Relaxed structures from a DFT study of interstitial C near the interface of SiO2 on the polar faces of 4H-SiC (model 3)

They can include metastable forms and reference structures, such as a clean host or a free molecule. Learned potentials proposed many of the starting structures, and made any amorphous part.

A periodic cell (C92H8O62Si119, charge +1, net moment 1 μB), relaxed in r2SCAN:
281
Lattice="11.0972 0 0 -0.4268 11.089 0 -0.2774 0.1456 26.3739" pbc="T T T"
C 7.924 0.748 0.492
C 7.122 3.751 0.635
C 4.108 4.483 0.588
C 3.256 7.465 0.566
C 5.475 9.631 0.621
C -0.377 11.086 0.635
C 5.007 1.519 0.686
C 1.948 2.164 0.734
C 10.103 2.979 0.687
C 1.14 5.182 0.736
C 6.305 6.699 0.731
C 9.294 5.952 0.769
C 0.337 8.135 0.758
C 8.502 8.973 0.783
C 2.401 10.398 0.828
Si 9.695 1.159 0.872
Si 3.702 2.746 1.223
Si 2.853 5.723 1.248
Si 6.726 2.021 1.255
Si 0.71 3.46 1.327
Si 8.826 4.234 1.293
Si 5.838 4.973 1.275
Si 8.022 7.193 1.316
Si 4.995 7.926 1.262
Si 7.138 10.162 1.291
Si 4.177 10.876 1.265
Si -0.106 6.427 1.351
Si 2.024 8.64 1.355
Si 10.235 9.401 1.356
Si 1.59 0.536 1.59
C 9.626 0.756 2.675
C 6.758 2.033 3.169
C 3.723 2.759 3.155
C 0.775 3.514 3.23
C 8.839 4.332 3.196
C 5.857 4.984 3.173
C 2.891 5.737 3.162
C -0.077 6.433 3.236
C 8.014 7.238 3.206
C 5.003 7.937 3.167
C 2.05 8.667 3.245
C 10.23 9.323 3.249
C 7.131 10.139 3.185
C 4.182 10.891 3.182
C 1.597 0.541 3.396
C 9.833 1.72 3.55
Si 6.318 0.309 3.838
Si 5.434 3.262 3.804
Si 2.488 4.025 3.829
Si 7.557 5.529 3.825
Si 4.584 6.218 3.817
Si 6.702 8.419 3.826
Si 3.752 9.169 3.849
Si 8.871 10.415 3.826
Si 3.356 1.04 3.875
Si 8.341 2.721 3.919
Si 10.576 4.743 3.866
Si 1.621 6.945 3.865
Si 9.746 7.638 3.871
Si 0.781 9.87 3.946
Si 0.491 1.874 4.068
C 6.32 0.307 5.729
C 5.452 3.263 5.707
C 2.48 4.015 5.732
C 7.583 5.494 5.724
C 4.599 6.226 5.716
C 6.731 8.44 5.722
C 3.753 9.178 5.744
C 8.892 10.653 5.702
C 3.347 1.046 5.763
C 8.424 2.552 5.777
C 10.585 4.739 5.761
C 1.623 6.956 5.757
C 9.731 7.692 5.76
C 0.778 9.908 5.816
C 0.395 1.81 5.885
Si 5.874 4.994 6.349
Si 9.736 1.3 6.364
Si 6.717 2.031 6.372
Si 3.754 2.779 6.372
Si 0.79 3.547 6.436
Si 8.873 4.279 6.386
Si 2.905 5.734 6.381
Si -0.08 6.471 6.397
Si 8.016 7.213 6.369
Si 5.026 7.943 6.369
Si 2.058 8.672 6.413
Si 10.164 9.415 6.408
Si 7.169 10.158 6.358
Si 4.19 10.896 6.382
Si 1.654 0.545 6.452
C 9.727 1.284 8.242
C 6.727 2.025 8.241
C 5.873 4.991 8.232
C 8.025 7.212 8.249
C 7.175 10.149 8.243
C 1.629 0.552 8.324
C 3.746 2.777 8.251
C 0.779 3.532 8.303
C 8.882 4.263 8.252
C 2.897 5.732 8.268
C -0.077 6.483 8.283
C 5.024 7.94 8.254
C 2.051 8.68 8.299
C 10.156 9.427 8.293
C 4.178 10.896 8.261
Si 7.163 3.761 8.847
Si 11.001 0.063 8.937
Si 8.021 0.788 8.865
Si 5.012 1.54 8.884
Si 2.057 2.289 8.939
Si 10.158 3.011 8.884
Si 4.164 4.495 8.896
Si 1.196 5.255 8.936
Si 9.312 5.993 8.896
Si 6.32 6.718 8.874
Si 3.322 7.444 8.93
Si 8.456 8.923 8.923
Si 5.461 9.663 8.885
Si 2.478 10.401 8.936
Si 0.343 8.204 8.952
C 8.013 0.775 10.734
C 7.169 3.761 10.704
C 6.327 6.72 10.749
C -0.105 0.071 10.843
C 5.002 1.539 10.762
C 2.056 2.295 10.838
C 10.156 2.997 10.758
C 4.155 4.494 10.787
C 1.186 5.253 10.826
C 9.328 5.992 10.774
C 3.31 7.439 10.836
C 8.465 8.912 10.832
C 5.455 9.655 10.767
C 2.469 10.409 10.821
C 0.346 8.218 10.868
Si 6.731 2.027 11.293
Si 8.887 4.253 11.319
Si 5.883 4.991 11.319
Si 1.617 0.564 11.45
Si 9.675 1.298 11.436
Si 0.749 3.523 11.424
Si 8.032 7.166 11.447
Si 5.034 7.925 11.4
Si 7.165 10.143 11.394
Si 4.183 10.895 11.403
Si 3.771 2.785 11.483
Si 2.883 5.709 11.49
Si -0.078 6.488 11.478
Si 2.06 8.702 11.505
Si 10.158 9.444 11.523
C 6.725 2.006 13.101
C 8.912 4.262 13.138
C 5.864 4.996 13.133
C 1.615 0.596 13.328
C 0.717 3.526 13.3
C 5.036 7.891 13.271
C 7.149 10.118 13.265
C 4.199 10.89 13.281
C 9.621 1.307 13.358
C 2.874 5.686 13.445
C -0.056 6.497 13.393
C 8.035 7.12 13.371
C 2.088 8.73 13.436
C 3.801 2.789 13.459
C 10.162 9.468 13.482
Si 6.331 0.34 13.779
Si 3.369 1.031 13.929
Si 0.248 1.803 13.851
Si 8.293 2.662 13.87
Si 5.657 3.309 13.903
Si 10.52 4.767 13.894
Si 7.545 5.274 13.893
Si 4.64 6.149 13.876
Si 6.747 8.361 13.856
Si 1.657 7.005 14.046
Si 9.723 7.693 14.028
Si 3.862 9.169 13.974
Si 8.786 10.669 14.006
Si 2.396 3.923 14.055
Si 0.812 10.001 14.075
C 7.174 3.737 15.119
O 6.448 0.555 15.394
O 3.428 0.844 15.55
O 0.099 1.871 15.463
O 10.208 4.825 15.52
O 4.857 5.947 15.486
H 9.708 7.663 15.51
O 6.707 8.258 15.48
O 4.229 9.15 15.605
O 8.462 10.68 15.638
O 2.054 3.645 15.686
O 1.773 7.205 15.681
O 1.011 10.25 15.719
H 7.18 3.732 16.204
Si 1.019 2.652 16.534
Si 5.55 8.749 16.506
Si 7.112 11.103 16.457
Si 2.399 0.17 16.602
Si 10.505 4.878 17.107
Si 4.704 6.051 17.084
Si 1.855 6.756 17.235
O 1.712 1.451 17.347
O 6.303 9.954 17.289
O 7.91 1.212 17.454
O 0.002 3.429 17.522
O 0.576 5.876 17.501
O 3.168 5.872 17.496
O 5.205 7.537 17.518
O 5.503 4.863 17.808
O 2.714 10.518 17.815
O 9.304 5.479 18.018
O 1.814 7.852 18.422
Si 7.591 1.663 18.949
O 7.019 3.169 19.012
Si 5.704 4.088 19.209
Si 9.607 6.252 19.439
O 10.485 7.633 19.423
Si 2.561 10.513 19.426
O 4.444 3.155 19.619
O 6.527 0.661 19.67
Si 0.885 8.209 19.713
O 8.987 1.612 19.77
O 1.133 9.82 19.839
O 3.81 9.592 19.916
O 8.157 6.649 20.011
O 3.049 0.917 20.068
O 10.404 5.149 20.343
O 5.959 5.188 20.364
O 5.855 7.842 20.5
Si 3.837 2.159 20.755
Si 6.751 6.531 20.785
Si 4.756 8.906 21.03
O 1.331 7.604 21.163
Si 6.268 0.571 21.279
Si 9.036 1.682 21.373
O 5.025 1.524 21.66
O 5.57 10.131 21.736
O 2.917 3.021 21.762
O 9.382 3.176 21.841
Si 10.34 4.473 21.807
O 10.123 0.653 21.974
O 7.598 1.193 21.973
O 3.792 8.102 22.043
O 2.771 5.673 22.083
Si 2.443 7.25 22.28
O 0.674 4.105 22.434
O 7.093 6.384 22.37
Si 2.275 4.227 22.612
O 9.644 5.557 22.765
O 8.755 9.608 23.227
Si 8.253 5.988 23.41
Si 9.494 11.041 23.402
O 1.979 7.562 23.847
O -0.127 11.028 24.069
O 2.677 4.171 24.204
O 8.657 7.26 24.306
O 8.974 0.79 24.417
Si 8.06 8.726 24.393
O 7.772 4.904 24.485
O 6.452 8.628 24.503
O 5.838 11.094 24.529
O 7.096 2.439 24.552
O 5.258 4.134 24.585
O 3.926 9.075 24.643
O 4.059 6.389 24.745
Si 7.477 0.972 25.028
Si 3.135 7.704 25.023
Si 6.741 3.874 25.145
Si 3.891 4.808 25.087
Si 5.34 9.661 25.126
Si 0.882 0.367 25.497
O 1.377 1.952 25.681
O 8.556 9.418 25.764
O 1.793 10.53 25.758
H 4.732 1.649 25.96
H 9.895 3.3 25.973
H 0.813 5.318 26.01
H 6.051 6.844 26.009
H 0.077 8.276 26.034
H 9.059 6.129 26.054

A periodic cell (C92H8O62Si119, charge +2), relaxed in r2SCAN:
281
Lattice="11.0972 0 0 -0.4268 11.089 0 -0.2774 0.1456 26.3739" pbc="T T T"
C 10.171 3.129 0.423
C 7.987 0.792 0.508
Si 9.809 1.304 0.516
C 0.085 0.027 0.585
C 7.135 3.771 0.62
C 4.126 4.505 0.58
C 3.279 7.496 0.565
C 5.516 9.664 0.631
C 5.034 1.534 0.675
C 1.98 2.189 0.696
C 1.168 5.244 0.715
C 6.318 6.72 0.727
C 9.305 5.988 0.761
C 0.341 8.184 0.77
C 8.515 8.996 0.779
C 2.433 10.413 0.814
Si 6.744 2.047 1.25
Si 3.729 2.768 1.209
Si 0.742 3.511 1.242
Si 8.849 4.254 1.229
Si 2.88 5.755 1.242
Si 5.85 4.992 1.266
Si -0.097 6.467 1.344
Si 8.03 7.216 1.311
Si 5.016 7.952 1.263
Si 7.184 10.196 1.307
Si 4.205 10.892 1.262
Si 2.039 8.661 1.354
Si 10.228 9.453 1.353
Si 1.628 0.562 1.554
C 9.779 1.365 2.31
C 3.724 2.763 3.139
C 6.737 2.021 3.164
C 0.743 3.492 3.173
C 8.87 4.228 3.16
C 5.866 4.984 3.162
C 2.89 5.74 3.154
C -0.088 6.457 3.227
C 8.024 7.226 3.2
C 5.012 7.949 3.167
C 2.042 8.674 3.241
C 7.175 10.177 3.205
C 4.183 10.89 3.177
C 10.184 9.437 3.252
C 1.616 0.541 3.361
C 9.73 1.249 3.557
Si 6.304 0.3 3.846
Si 5.427 3.268 3.801
Si 2.473 4.019 3.804
Si 10.573 4.74 3.845
Si 7.577 5.492 3.809
Si 4.59 6.221 3.814
Si 6.714 8.425 3.83
Si 3.365 1.046 3.866
Si 8.311 2.637 3.922
Si 1.619 6.949 3.862
Si 9.737 7.681 3.864
Si 3.748 9.17 3.85
Si 0.778 9.884 3.941
Si 0.49 1.846 3.995
Si 8.839 10.477 3.975
C 6.308 0.295 5.732
C 5.445 3.255 5.699
C 2.463 4.002 5.709
C 10.578 4.737 5.736
C 7.587 5.476 5.707
C 4.594 6.217 5.708
C 1.618 6.952 5.749
C 6.724 8.429 5.723
C 3.745 9.173 5.741
C 3.332 1.042 5.75
C 0.345 1.794 5.819
C 8.427 2.526 5.764
C 9.728 7.695 5.752
C 0.765 9.903 5.808
C 8.867 10.621 5.808
Si 5.871 4.986 6.344
Si 1.635 0.537 6.432
Si 9.717 1.282 6.412
Si 6.703 2.018 6.373
Si 3.742 2.774 6.365
Si 0.771 3.538 6.41
Si 8.873 4.269 6.378
Si 2.896 5.725 6.372
Si -0.085 6.467 6.39
Si 8.013 7.202 6.366
Si 5.016 7.933 6.371
Si 2.051 8.666 6.413
Si 10.165 9.395 6.443
Si 7.137 10.137 6.401
Si 4.173 10.889 6.385
C 6.721 2.018 8.236
C 3.737 2.771 8.239
C 8.877 4.252 8.24
C 5.869 4.984 8.223
C 8.018 7.202 8.242
C 1.612 0.551 8.305
C 9.72 1.279 8.262
C 0.767 3.517 8.278
C 2.888 5.722 8.256
C -0.085 6.474 8.272
C 5.015 7.932 8.251
C 2.041 8.673 8.294
C 10.153 9.415 8.312
C 7.156 10.137 8.267
C 4.166 10.89 8.258
Si 7.157 3.756 8.845
Si 10.995 0.054 8.95
Si 8.008 0.78 8.879
Si 5.002 1.534 8.883
Si 2.048 2.284 8.932
Si 10.151 3.007 8.891
Si 4.158 4.489 8.892
Si 1.188 5.244 8.925
Si 9.305 5.984 8.893
Si 6.312 6.711 8.873
Si 3.312 7.436 8.929
Si 8.446 8.911 8.935
Si 5.442 9.653 8.898
Si 2.465 10.396 8.931
Si 0.339 8.191 8.961
C 8.004 0.769 10.74
C 7.162 3.755 10.699
C 6.32 6.714 10.745
C -0.113 0.065 10.847
C 4.995 1.534 10.757
C 2.047 2.289 10.829
C 10.15 2.993 10.758
C 4.148 4.489 10.778
C 1.179 5.243 10.815
C 9.32 5.984 10.769
C 3.301 7.432 10.831
C 8.457 8.903 10.837
C 5.442 9.648 10.773
C 2.457 10.405 10.815
C 0.34 8.208 10.87
Si 6.722 2.022 11.296
Si 8.88 4.247 11.322
Si 5.875 4.986 11.318
Si 9.668 1.293 11.443
Si 0.742 3.517 11.425
Si 5.025 7.917 11.403
Si 7.155 10.136 11.401
Si 4.172 10.89 11.405
Si 1.609 0.56 11.453
Si 3.763 2.781 11.481
Si 2.875 5.702 11.487
Si -0.084 6.478 11.478
Si 8.024 7.158 11.451
Si 2.053 8.696 11.506
Si 10.151 9.436 11.531
C 6.716 2.001 13.101
C 8.905 4.257 13.138
C 5.857 4.99 13.13
C 1.608 0.592 13.328
C 0.71 3.521 13.297
C 5.029 7.884 13.271
C 7.141 10.112 13.268
C 4.191 10.887 13.28
C 9.614 1.302 13.36
C 2.866 5.68 13.438
C -0.062 6.49 13.39
C 8.028 7.113 13.371
C 2.082 8.725 13.432
C 3.793 2.786 13.452
C 10.156 9.463 13.484
Si 6.324 0.336 13.783
Si 3.362 1.028 13.929
Si 0.241 1.799 13.855
Si 8.284 2.658 13.872
Si 5.649 3.305 13.902
Si 10.513 4.761 13.896
Si 7.537 5.269 13.894
Si 4.633 6.142 13.876
Si 6.74 8.354 13.859
Si 1.652 7 14.045
Si 9.716 7.686 14.029
Si 3.855 9.165 13.975
Si 8.779 10.663 14.01
Si 2.389 3.919 14.053
Si 0.809 9.997 14.079
C 7.164 3.733 15.118
O 6.446 0.555 15.395
O 3.425 0.848 15.548
O 0.093 1.871 15.464
O 10.202 4.822 15.52
O 4.85 5.938 15.484
H 9.703 7.654 15.511
O 6.699 8.252 15.481
O 4.223 9.149 15.603
O 8.457 10.674 15.64
O 2.05 3.642 15.682
O 1.776 7.203 15.676
O 1.015 10.248 15.72
H 7.17 3.729 16.204
Si 1.016 2.652 16.535
Si 5.542 8.746 16.508
Si 7.108 11.099 16.462
Si 2.4 0.172 16.604
Si 10.504 4.881 17.107
Si 4.697 6.045 17.084
Si 1.856 6.757 17.233
O 1.708 1.45 17.348
O 6.295 9.951 17.291
O 7.911 1.204 17.462
O 0.005 3.435 17.524
O 0.568 5.888 17.496
O 3.162 5.863 17.493
O 5.194 7.534 17.517
O 5.503 4.864 17.811
O 2.725 10.529 17.817
O 9.304 5.482 18.02
O 1.824 7.857 18.418
Si 7.594 1.666 18.953
O 7.023 3.172 19.012
Si 5.713 4.096 19.213
Si 9.614 6.268 19.431
O 10.494 7.647 19.416
Si 2.57 10.527 19.428
O 4.455 3.167 19.638
O 6.539 0.666 19.69
Si 0.894 8.222 19.705
O 8.988 1.621 19.78
O 1.141 9.832 19.835
O 3.817 9.606 19.924
O 8.167 6.675 20.004
O 3.062 0.927 20.079
O 10.409 5.172 20.35
O 5.978 5.2 20.365
O 5.861 7.857 20.496
Si 3.85 2.167 20.767
Si 6.762 6.549 20.773
Si 4.763 8.917 21.032
O 1.337 7.621 21.162
Si 6.278 0.575 21.295
Si 9.032 1.712 21.379
O 5.04 1.534 21.677
O 2.93 3.026 21.782
O 9.354 3.213 21.843
Si 10.342 4.49 21.806
O 5.574 10.136 21.755
O 10.145 0.721 22.003
O 7.615 1.184 22.003
O 3.804 8.107 22.049
O 2.764 5.683 22.09
Si 2.448 7.264 22.274
O 0.672 4.096 22.432
O 7.113 6.415 22.362
Si 2.273 4.234 22.61
O 9.666 5.568 22.788
O 8.735 9.681 23.239
Si 8.269 6.021 23.399
Si 9.524 11.083 23.409
O 1.995 7.584 23.85
O -0.086 11.017 24.049
O 2.669 4.194 24.211
O 8.692 7.3 24.286
Si 8.07 8.754 24.385
O 9.054 0.844 24.499
O 7.135 2.465 24.549
O 7.761 4.956 24.489
O 6.466 8.631 24.508
O 5.888 11.105 24.537
O 5.255 4.127 24.574
O 4.08 6.407 24.745
O 3.953 9.099 24.653
Si 7.502 0.998 25.025
Si 3.156 7.724 25.014
Si 6.745 3.901 25.127
Si 3.896 4.825 25.073
Si 5.37 9.672 25.132
Si 0.957 0.354 25.457
O 1.446 1.937 25.649
O 1.844 10.505 25.741
H 9.992 3.633 25.763
O 8.556 9.45 25.761
H 4.753 1.66 25.949
H 0.845 5.404 25.989
H 9.066 6.169 26.045
H 6.06 6.864 26.005
H 0.064 8.331 26.046

A periodic cell (C92H8O62Si119, charge +2), relaxed in r2SCAN:
281
Lattice="11.0972 0 0 -0.4268 11.089 0 -0.2774 0.1456 26.3739" pbc="T T T"
C 10.171 3.129 0.423
C 7.987 0.793 0.507
Si 9.81 1.304 0.516
C 0.086 0.027 0.584
C 7.134 3.771 0.62
C 4.125 4.505 0.582
C 3.28 7.495 0.564
C 5.517 9.664 0.631
C 5.035 1.534 0.676
C 1.981 2.189 0.696
C 1.169 5.244 0.715
C 6.319 6.72 0.727
C 9.305 5.988 0.76
C 0.342 8.184 0.77
C 8.516 8.996 0.779
C 2.435 10.413 0.814
Si 3.73 2.768 1.21
Si 0.742 3.511 1.242
Si 8.849 4.254 1.228
Si 2.88 5.755 1.243
Si 6.744 2.047 1.25
Si 5.85 4.993 1.266
Si -0.096 6.467 1.344
Si 8.031 7.216 1.311
Si 5.017 7.952 1.263
Si 7.185 10.196 1.306
Si 4.206 10.892 1.262
Si 2.04 8.66 1.353
Si 10.229 9.453 1.353
Si 1.629 0.562 1.554
C 9.78 1.365 2.31
C 3.724 2.763 3.139
C 6.738 2.021 3.164
C 0.743 3.493 3.173
C 8.87 4.229 3.16
C 5.866 4.984 3.162
C 2.891 5.74 3.155
C -0.088 6.457 3.227
C 8.024 7.227 3.2
C 5.013 7.949 3.166
C 2.042 8.674 3.241
C 7.176 10.177 3.204
C 4.183 10.891 3.177
C 10.185 9.438 3.252
C 1.616 0.541 3.361
C 9.73 1.25 3.557
Si 6.304 0.3 3.846
Si 5.427 3.268 3.801
Si 2.474 4.02 3.804
Si 10.573 4.74 3.845
Si 7.577 5.492 3.809
Si 4.591 6.222 3.814
Si 6.715 8.425 3.83
Si 3.366 1.046 3.866
Si 8.312 2.637 3.921
Si 1.619 6.949 3.861
Si 9.737 7.682 3.864
Si 3.749 9.17 3.85
Si 0.779 9.884 3.941
Si 0.49 1.846 3.995
Si 8.84 10.477 3.975
C 6.308 0.295 5.732
C 5.445 3.255 5.699
C 2.463 4.002 5.709
C 10.578 4.737 5.736
C 7.588 5.477 5.707
C 4.594 6.217 5.708
C 1.618 6.953 5.748
C 6.725 8.43 5.723
C 3.746 9.173 5.741
C 3.333 1.042 5.75
C 0.346 1.794 5.819
C 8.428 2.527 5.764
C 9.728 7.695 5.752
C 0.765 9.904 5.808
C 8.867 10.622 5.808
Si 5.871 4.986 6.344
Si 1.635 0.538 6.432
Si 9.718 1.282 6.412
Si 6.703 2.019 6.373
Si 3.743 2.774 6.365
Si 0.771 3.538 6.409
Si 8.873 4.269 6.378
Si 2.896 5.725 6.372
Si -0.084 6.467 6.39
Si 8.013 7.203 6.365
Si 5.017 7.934 6.37
Si 2.051 8.666 6.413
Si 10.165 9.395 6.442
Si 7.138 10.137 6.401
Si 4.174 10.889 6.385
C 6.722 2.018 8.236
C 3.737 2.772 8.239
C 8.877 4.252 8.24
C 5.869 4.985 8.223
C 8.019 7.203 8.242
C 1.612 0.551 8.304
C 9.72 1.28 8.262
C 0.767 3.517 8.278
C 2.889 5.723 8.256
C -0.085 6.475 8.272
C 5.015 7.932 8.251
C 2.041 8.673 8.293
C 10.153 9.415 8.312
C 7.156 10.138 8.267
C 4.166 10.89 8.258
Si 7.157 3.756 8.845
Si 10.996 0.054 8.95
Si 8.008 0.78 8.879
Si 5.002 1.535 8.883
Si 2.048 2.284 8.932
Si 10.152 3.007 8.891
Si 4.158 4.489 8.891
Si 1.188 5.244 8.925
Si 9.305 5.984 8.893
Si 6.312 6.711 8.873
Si 3.313 7.436 8.929
Si 8.447 8.911 8.935
Si 5.443 9.653 8.898
Si 2.465 10.397 8.931
Si 0.339 8.192 8.961
C 8.005 0.769 10.74
C 7.163 3.755 10.699
C 6.32 6.714 10.745
C -0.112 0.065 10.846
C 4.995 1.534 10.757
C 2.048 2.289 10.828
C 10.15 2.993 10.758
C 4.148 4.489 10.778
C 1.179 5.243 10.815
C 9.32 5.984 10.769
C 3.302 7.432 10.831
C 8.457 8.904 10.837
C 5.443 9.648 10.773
C 2.457 10.405 10.814
C 0.34 8.209 10.87
Si 6.722 2.022 11.296
Si 8.88 4.247 11.322
Si 5.876 4.986 11.318
Si 9.668 1.293 11.443
Si 0.742 3.517 11.424
Si 5.025 7.917 11.403
Si 7.155 10.136 11.401
Si 4.173 10.891 11.405
Si 1.609 0.56 11.453
Si 3.763 2.781 11.481
Si 2.876 5.702 11.486
Si -0.084 6.479 11.479
Si 8.024 7.158 11.451
Si 2.053 8.696 11.505
Si 10.151 9.436 11.531
C 6.717 2.001 13.101
C 8.905 4.257 13.137
C 5.857 4.99 13.13
C 1.608 0.593 13.328
C 0.711 3.522 13.296
C 5.029 7.884 13.271
C 7.141 10.112 13.268
C 4.191 10.887 13.279
C 9.614 1.302 13.36
C 2.867 5.68 13.437
C -0.062 6.49 13.39
C 8.028 7.113 13.371
C 2.083 8.726 13.431
C 3.793 2.786 13.452
C 10.156 9.463 13.484
Si 6.323 0.335 13.782
Si 3.363 1.028 13.928
Si 0.241 1.799 13.855
Si 8.284 2.658 13.872
Si 5.649 3.305 13.902
Si 10.513 4.761 13.896
Si 7.537 5.269 13.893
Si 4.633 6.142 13.876
Si 6.74 8.354 13.859
Si 1.653 7 14.044
Si 9.717 7.686 14.029
Si 3.855 9.165 13.975
Si 8.779 10.663 14.011
Si 2.39 3.919 14.052
Si 0.809 9.997 14.079
C 7.164 3.733 15.118
O 6.443 0.553 15.394
O 3.426 0.848 15.548
O 0.094 1.873 15.464
O 10.201 4.819 15.519
O 4.85 5.935 15.485
H 9.703 7.654 15.511
O 6.698 8.251 15.481
O 4.223 9.149 15.602
O 8.455 10.676 15.64
O 2.052 3.643 15.681
O 1.78 7.205 15.675
O 1.016 10.248 15.72
H 7.17 3.729 16.204
Si 1.018 2.653 16.535
Si 5.541 8.745 16.508
Si 7.105 11.099 16.461
Si 2.401 0.172 16.604
Si 10.504 4.881 17.106
Si 4.696 6.044 17.084
Si 1.856 6.758 17.232
O 1.71 1.451 17.347
O 6.294 9.951 17.29
O 7.902 1.208 17.459
O 0.01 3.437 17.525
O 0.564 5.895 17.491
O 3.16 5.86 17.493
O 5.191 7.533 17.516
O 5.502 4.864 17.815
O 2.726 10.53 17.817
O 9.305 5.478 18.022
O 1.826 7.856 18.419
Si 7.589 1.664 18.953
O 7.021 3.171 19.02
Si 5.711 4.097 19.218
Si 9.613 6.269 19.431
O 10.494 7.647 19.416
Si 2.568 10.528 19.428
O 4.453 3.17 19.644
O 6.534 0.663 19.689
Si 0.893 8.223 19.705
O 8.985 1.61 19.777
O 1.138 9.833 19.833
O 3.813 9.607 19.927
O 8.165 6.676 20
O 3.059 0.929 20.08
O 5.977 5.201 20.37
O 10.406 5.176 20.355
O 5.86 7.86 20.488
Si 3.848 2.166 20.771
Si 6.761 6.553 20.771
Si 4.761 8.915 21.031
O 1.336 7.625 21.163
Si 6.275 0.572 21.295
Si 9.031 1.707 21.375
O 5.038 1.531 21.68
O 2.928 3.023 21.788
O 9.349 3.209 21.833
Si 10.337 4.486 21.807
O 5.572 10.133 21.757
O 10.147 0.721 22.002
O 7.614 1.179 22.002
O 3.806 8.1 22.048
O 2.758 5.68 22.088
Si 2.448 7.262 22.274
O 0.667 4.091 22.433
O 7.113 6.428 22.359
Si 2.267 4.232 22.613
O 9.657 5.555 22.797
O 8.737 9.684 23.237
Si 8.263 6.026 23.401
Si 9.527 11.085 23.408
O 1.998 7.581 23.85
O -0.084 11.018 24.047
O 2.661 4.198 24.214
O 8.698 7.305 24.282
Si 8.074 8.756 24.385
O 9.057 0.844 24.5
O 7.15 2.471 24.548
O 7.735 4.976 24.495
O 6.47 8.634 24.508
O 5.889 11.108 24.537
O 5.245 4.107 24.579
O 4.085 6.402 24.745
O 3.957 9.096 24.652
Si 7.505 1.001 25.024
Si 3.16 7.721 25.013
Si 6.739 3.901 25.128
Si 3.893 4.822 25.075
Si 5.372 9.674 25.131
Si 0.959 0.354 25.456
O 1.447 1.938 25.649
O 1.846 10.506 25.74
H 9.993 3.631 25.761
O 8.56 9.451 25.761
H 4.753 1.661 25.95
H 0.846 5.404 25.989
H 9.065 6.17 26.044
H 6.061 6.864 26.005
H 0.065 8.332 26.045
